Computed values

crystal & symmetry & case & theory & remark & result \\
\hline
ordered GeS₁.₄Se₀.₆ & - & free-standing 2D crystal & GGA-PBEsol & - & avg. NN distance r_NN 2.422 Å; thickness t measured between outermost atomic centres 3.167 Å; lattice parameter along the a axis 3.454 Å; lattice constant b 29.80 Å; mean interatomic distance between germanium and its 6 nearest neighbouring atoms 2.448 Å \\
(101̄0) ordered Sc₀.₅Al₀.₅N surface & R3̄m & 5.3 Å thick film & HSE & - & electron affinity 3.85 eV \\
(112̄0) HfSiC₂ surface & R3m & 11.5 Å thick film & GGA-PBE & - & ionization potential (IP) 3.58 eV \\
TiNbGe2Si2 & C2 & (100) surface, 8.5 Å film & MACE-MPA-0 (machine-learned potential) & - & surface formation energy 1.67 J/m2 \\
(100) ordered InAs₀.₂Sb₀.₈ surface & I4̄m2 & 7.0 Å thick film & r²SCAN & doubtful: it includes the strain energy of another functional's geometry & surface formation energy 0.48 J/m2 \\
HfPtS₄ & C2/m & free-standing 2D crystal, 1 monolayer & r2SCAN+D3(BJ) & - & cleaving energy 0.35 J/m2 \\
BaSr & Cmmm & (010) surface, 6.7 Å film & GGA-PBEsol & - & computed band gap 0.00 eV \\
scheelite-type calcium selenate & - & F_O defect, site fraction 1/16 & r2SCAN+D3(BJ) & - & total magnetic moment per cell 1 Bohr magnetons; maximum atom-resolved spin moment 0.171 Bohr magnetons \\
BaMg4Y & P-6m2 & - & WC & - & mean density of states in a window of roughly ±0.4 eV centred on E_F 0.922 states/eV per atom \\
MoSeTe & - & free-standing 2D crystal & r2SCAN+rVV10 & - & mean in-plane stiffness (2D Young's modulus) 99.08 N/m \\
ordered Sn₀.₁₂₅Ge₀.₁₂₅Si₀.₇₅O₂ & C2/m & - & GGA-PBEsol & doubtful: it includes the strain energy of another functional's geometry & E_form -2.42 eV atom⁻¹ \\
(112̄0) ordered Mg₀.₅Zn₀.₅O surface & P3m1 & 4.9 Å thick film & GGA-PBE & - & ionization potential (IP) 5.69 eV \\